Calculated properties

- Zr-Fe-Ir compound Zr₂FeIr₉ (P4/mmm): DFT-r2SCAN states at the Fermi level 0.68 per eV per atom
- calcium zirconium arsenide (CaZrAs₂) (R3m): DFT-r2SCAN states at the Fermi level 0.17 per eV per atom